{"formula": "monoclinic HfO2", "sg": "P21/c", "case": "W on Hf's site, charge +1, spin 1/2, about C1 symmetry, nucleus: Hf with 7 O at 2.03 to 2.24 Å, 3.3 Å from the atom with the most spin", "xc": "HSE06", "remark": "hardly checked against measurements for such a metal; the isotropic part lacks core polarization", "hafnium-177 hyperfine interaction tensor eigenvalue closest to zero [MHz]": 9.04, "¹⁷⁷Hf A-tensor eigenvalue of intermediate magnitude [MHz]": 9.43, "principal component of A(¹⁷⁷Hf) with the largest absolute value [MHz]": 10.7}